[r2SCAN] magnesium chromate (MgCrO₄) in C2/m: mean Bader charge (Mg) = 1.78 e, mean Bader charge (Cr) = 2.23 e, mean Bader charge (O) = -1.00 e
[r2SCAN] ZrRh₅P in P4/mmm: mean Bader charge (Zr) = 1.77 e, mean Bader charge (Rh) = -0.35 e, mean Bader charge (P) = -0.02 e
[r²SCAN+U] BaNd₂CuO₅ in P4/mbm (remark: 4f levels left out): energy above hull = 0.0 meV/atom, density = 7.18 g/cm³, net moment without 4f moments = 1 μB per formula unit
[r2SCAN] La₃Co₇Pt₂ in R3̄m: net spin moment (with spin-orbit coupling) = 1.82 μB per formula unit
[r2SCAN] Co₃Ni₃Si₂ in R3m: mean Bader charge (Co) = -0.10 e, mean Bader charge (Ni) = -0.08 e, mean Bader charge (Si) = 0.28 e
[r2SCAN] YAlS₃ in R3̄: hole mass (in the ab plane) = 1.7 m_e, hole mass (along c) = 0.51 m_e
[r2SCAN] LaAu8Bi3 in R3m: mean Bader charge (La) = 1.71 e, mean Bader charge (Au) = -0.35 e, mean Bader charge (Bi) = 0.36 e
[r²SCAN+rVV10] Ca₃AlSb₃ in Cmce: distance to the next valence band = 0.00 eV
[r2SCAN] Hf₃Zr₃IrSb₂ in P6̄2m: theoretical band gap with spin-orbit coupling = 0.00 eV
[r²SCAN+rVV10 shifted to the HSE06 gap] C₁₄H₁₂ClNO₃S in P1̄: onset of direct absorption at 1 per μm = 4.54 eV, theoretical onset above band gap = 0.03 eV, onset of direct absorption at 10 per μm = 4.76 eV, direct absorption at 589 nm = 0.00 per μm, efficiency of an ideal solar cell 0.5 μm thick by direct absorption = 0.0 %
[r²SCAN+rVV10] C₁₃H₁₀BrNO₂ in P1̄: mean Bader basin volume (C) = 10.0 Å³, mean Bader basin volume (H) = 5.5 Å³, mean Bader basin volume (O) = 17.3 Å³, mean Bader basin volume (N) = 14.2 Å³, mean Bader basin volume (Br) = 35.2 Å³
[r2SCAN] La₂Pd₂GeSb in P6̄m2: interband ε2 (3 eV) = 9.9, interband ε2 (5 eV) = 7.4